First-principles data

| crystal | symmetry | method | remark | shear sound speed (polycrystalline) [km s⁻¹] | Debye temperature (elastic) [K] |
|---|---|---|---|---|---|
| GeIrTa | P-43m | PET-MAD-S 1.6 (machine-learned potential) | - | 1.959 | 245.8 |
| LaMnRuSi2 | I-4m2 | DFT (LDA) | doubtful | 2.990 | 389.9 |
| BiSbTe | Pnma | vdW-DF2 | - | 1.168 | 113.1 |
| Hf6PtSn | P-3 | PET-MAD-S 1.6 (machine-learned potential) | - | 1.908 | 231.8 |